DFT results

Task: estimate the r2SCAN+rVV10 result for CdSe (Fm-3m).
Answer: G 36 GPa and E 92 GPa
In the lab, CdSe (P63mc) shows a shear modulus of 15.3 GPa and a Young's modulus of 42 GPa.

Task: estimate the r2SCAN meta-GGA result for monoclinic HgNa2S2 (C2/m, no. 12).
Answer: G 8.6 GPa and E 23 GPa

Task: estimate the r2SCAN meta-GGA result for monoclinic VTiNaO4 (P21/m, no. 11).
Answer: G 41 GPa and E 105 GPa

Q: What does r2SCAN meta-GGA give for orthorhombic InAuMg (Pnma, no. 62)?
A: The G is 19.3 GPa and the E is 53 GPa.

Q: What does r2SCAN meta-GGA give for cubic AlBe4Mn (F-43m, no. 216)?
A: The G is 129 GPa and the E is 287 GPa.

Task: estimate the r2SCAN meta-GGA result for orthorhombic VPbTlO4 (Ama2, no. 40).
Answer: G 15.5 GPa and E 40 GPa

Task: estimate the r2SCAN+rVV10 result for tetragonal Hg2GeSe4 (I-4, no. 82).
Answer: G 18 GPa and E 47 GPa

Q: What does r2SCAN meta-GGA give for NaAl2OF5 (P4/mmm)?
A: The G is 86 GPa and the E is 212 GPa.